DFT results

Crystal; Case; Method; Newly formed B–O bond distance in the final state [Å]
α-cristobalite SiO2(101) with a single-silanol density of 4.9 nm⁻²; reaction O-H* + BEt3 → O-BEt2* + C2H6 (first ligand exchange), cell area 1.63 nm²; r2SCAN+rVV10; 1.38